First-principles data

## zinc-blende gallium(III) phosphide, H$_{i}$, +1 charge state, C_3v configuration
PBEsol at r2SCAN's lattice results
length of the H–P bond at the defect center in a supercell of 64 lattice sites with single-k-point sampling: 1.437 Å